DFT results

KMgP [#129], neutral potassium vacancy defect (Vac_K), 24-atom supercell, referenced to the pure elements / r²SCAN (remark: doubtful: it includes the strain energy of another functional's geometry) / E_form: 2.13 eV
Al6In [#12] / GGA-PBE / DOS within ~0.2 eV of EF: 0.397 states/eV per atom
O5Ta2 [#55], neutral oxygen vacancy defect (Vac_O) (site 3 of 3), in the oxygen-rich limit, using a cell of 28 atoms / RPBE / E_form: 6.15 eV
CN4Ti5 [#12] / rev-vdW-DF2 / DOS within ~0.4 eV of EF: 0.361 states/eV per atom